compound; space group; theory; result
orthorhombic Al₄As₂S₃; Cmc2₁, #36; r2SCAN+rVV10; "calculated density 2.89 g/cm³; decomposition energy ΔEd (compound minus competing phases) 32 meV/atom; atomisation energy per atom 4.31 eV atom⁻¹"
trigonal LiSbTeO₆; P3̄1c, #163; DFT (r2SCAN); "calculated density 5.32 g/cm³; decomposition energy ΔEd (compound minus competing phases) 0 meV/atom"